Simulation summary

crystal	space group	case	method	result
3C-silicon carbide	F-43m	silver dopant on a silicon site	DD-RSH-CAM	distance from the Ag atom to its nearest neighbour, C (charge -2) 2.15 Å; displacement of the Ag atom from the lattice site (charge -2) 0.01 Å
C	Fd-3m	interstitial Ag	r2SCAN	distance from the Ag atom to its nearest neighbour, C (charge +1) 1.76 Å; distance from the Ag atom to its nearest neighbour, C (charge 0) 1.81 Å; distance from the Ag atom to its nearest neighbour, C (charge -1) 1.80 Å